transition-state theory on optB88-vdW//r2SCAN+rVV10 (no better than guessing on published processes) gives the initial uptake of RuO4 with no inhibitor on bare Ru(0001) versus chlorinated monoclinic HfO2(-111), with 2.3 terminal Cl and 6.9 bridging Cl per nm² (precursor pressure of 10 Pa) (remark: r2SCAN+rVV10 missed its lab check on sticking probabilities; first steps on ideal surfaces, not a film's selectivity; the limits are for a further step that takes 1 s or no time; this approach missed its lab check on selectivity; uptake on Ru(0001) may be too high) a lower limit of log10 of the uptake rate on Ru(0001) over that on chlorinated HfO2 (150 °C) of 13.9, a lower limit of log10 of the uptake rate on Ru(0001) over that on chlorinated HfO2 (250 °C) of 12.0, a lower limit of log10 of the uptake rate on Ru(0001) over that on chlorinated HfO2 (350 °C) of 10.7, a upper limit of log10 of the uptake rate on Ru(0001) over that on chlorinated HfO2 (150 °C) of 23.3, a upper limit of log10 of the uptake rate on Ru(0001) over that on chlorinated HfO2 (250 °C) of 21.9 and a upper limit of log10 of the uptake rate on Ru(0001) over that on chlorinated HfO2 (350 °C) of 21.0.